Computed values

| Crystal | Space group | Method | Result |
|---|---|---|---|
| BaZn2Ge2O7 | Cmcm | DFT (r2SCAN) | formation energy -2.06 eV per atom |
| LiAlS2 | I-42d | DFT (LDA) | depth of absorption at 30.4 nm by TDDFT 420.9 nm; depth of absorption at 58.4 nm by TDDFT 26.7 nm; reflectance at 30.4 nm by TDDFT 0.15 %; reflectance at 58.4 nm by TDDFT 5.8 %; depth of absorption at 30.4 nm over that at 58.4 nm 15.8 |